Hf-Zr-Mo-Au compound HfZrMoAu in P4mm by r²SCAN => electrons per atom (filled shells, Hf 5d) 3.0, band centre from the Fermi level (filled shells, Hf 5d) -2.19 eV, electrons per atom (filled shells, Zr 4d) 3.0, band centre from the Fermi level (filled shells, Zr 4d) -2.02 eV, electrons per atom (filled shells, Mo 4d) 5.5, band centre from the Fermi level (filled shells, Mo 4d) -1.64 eV
Sr6Bi2AsP in P21/c by r²SCAN+rVV10 => volume 37.5 Å³/atom
Sc3CSb in Cmmm by r²SCAN => interband ε2 (3 eV) 13, interband ε2 (5 eV) 9.9
Sr-Ca-Zn compound SrCa2Zn6 in P6/mmm by r²SCAN => states at the Fermi level 0.60 per eV per atom
C4H7Al3FN2O12P3 in P-1 by r²SCAN+rVV10 => energy above hull 90 meV/atom, cohesive energy 5.33 eV/atom, density 2.08 g/cm³
Ag3CrCl2F6 in C2/m by r²SCAN+U => magnetisation 0.062 T, spin polarisation at Fermi level 85 %
La-Pd-Sn compound LaPd2Sn2 in C2/m by r²SCAN => interband ε2 (3 eV) 9.3, interband ε2 (5 eV) 8.8
silver indium sulfide (AgIn5S8) in C2 by r²SCAN+rVV10 => elastic constant (C11) 61.2 GPa, elastic constant (C12) 29.8 GPa, elastic constant (C13) 12.9 GPa, elastic constant (C22) 47.7 GPa, elastic constant (C23) 29.9 GPa, elastic constant (C33) 60.4 GPa